Calculated properties

When a surface Ti atom (bonded to 5 N, and to Cl of the adsorbate; 0.1 Å below the adsorbate-free surface's top heavy atom) beside the adsorbed product of the step AlMe2Cl → AlMeCl* + Me* on bare TiN(100) (coverage 0.86 per nm²) is calculated with r2SCAN+rVV10 (remark: the program warned about the relaxation's electronic state; the product may have lower forms), the shortest bond length Ti-N is 2.05 Å, the longest bond length Ti-N is 2.20 Å and the bond length Ti-Cl (to the adsorbate) is 2.66 Å.